First-principles data

[PET-OMAD-S+D3(BJ) (machine-learned potential)] Al2GaP3 (P3m1, trigonal), +2% axial strain in the [0001] direction: cell volume per atom = 20 Å³ per atom
[LDA] AlCa2Sr (P4/mmm, tetragonal): mean density of states in a window of roughly ±0.2 eV centred on E_F = 1.011 states/eV per atom, Fermi-surface average of v_F = 3.274 10⁵ m/s
[HSE06] eta-Mn3N2 (I4/mmm), -1.6% uniaxial strain along [001]: calculated band gap E_g = 0.0 eV
[rSCAN] CuV (Pm-3m, cubic): E_form = 0.3 eV/atom